DFT results

Compound, System, Theory, Remark, Initial-state Ga 1s binding energy relative to the average for gallium in the defect-free film [eV], Defect-induced initial-state shift in the Ga 1s binding energy of the same atom [eV]
amorphous phase of In-Ga-Zn-O with 1:4:1 cation stoichiometry, "Ga atom (bonded to 5 O; 3.22 Å from the defect) at interstitial H (charge -1; as H on metal; nearest metals Ga at 1.8 Å, In at 1.9 Å, Ga at 2.2 Å, Ga at 3.2 Å and Ga at 3.3 Å)", r2SCAN, "not checked against measurements; a learned potential made the glass; usually not the lowest form at this charge; includes a lasting rearrangement of the glass; without the cell's charged background, about 0.2 eV higher per unit of positive charge; with the core hole its sign may differ", -0.18, 0.04
amorphous Ga-Zn-O with Ga:Zn = 5:1, "Ga atom (bonded to 5 O; 3.51 Å from the defect) at an O vacancy (charge 0; the missing O was bonded to 3 Ga; nearest metals Ga at 1.5 Å, Ga at 1.6 Å, Ga at 2.3 Å, Ga at 3.4 Å and Ga at 3.4 Å)", r2SCAN, not checked against measurements; a learned potential made the glass; with the core hole its sign may differ, 0.21, 0.15
amorphous In-Ga-O with In:Ga = 1:5, "Ga atom (bonded to 4 O; 3.96 Å from the defect) at interstitial H (charge -1; as H on metal; nearest metals Ga at 1.6 Å, In at 2.0 Å, In at 3.3 Å, Ga at 3.4 Å and Ga at 3.5 Å)", r2SCAN, "not checked against measurements; a learned potential made the glass; usually not the lowest form at this charge; without the cell's charged background, about 0.2 eV higher per unit of positive charge; with the core hole its sign may differ", 0.09, 0.03
low-density non-crystalline InGaZnO4 (mass density 5.53 g/cm³), "Ga atom (bonded to 4 O; 3.35 Å from the defect) at two interstitial H from a split H2 (charge 0; as one H on metal and a hydroxyl; the metals nearest to either H are Zn at 1.6 Å, Ga at 2.4 Å, Zn at 2.5 Å, Ga at 2.6 Å and Zn at 2.7 Å)", r2SCAN, not checked against measurements; a learned potential made the glass; with the core hole its sign may differ, 0.05, 0.08